DFT results

Calculations on ditungsten nitride (space group I41/amd) with DFT (r2SCAN) yield a bulk density of states at the Fermi level of 0.504 states/(eV atom).